DFT results

Q: What does WC give for a neutral As vacancy in a sheet of As2Te3 (35-atom cell, As-rich) (remark: doubtful: it includes the strain energy of another functional's geometry)?
A: The E_form is 2.11 eV.